Calculated properties

compound & space group & system & theory & theoretical band gap [eV] & experiment \\
\hline
AgO$_{4}$I & I$\bar{4}$2m, tetragonal & +2% (001) biaxial strain, out-of-plane dimension fixed & HSE06+D3(BJ) & 1.88 & unstrained AgO4I (I41/a): optical gap 1.69 eV (powder, direct, UV-vis diffuse reflectance) \\
tin cadmium oxide Sn$_{3}$CdO$_{4}$ & C2/m, monoclinic & - & HSE06@PBE & 1.67 & - \\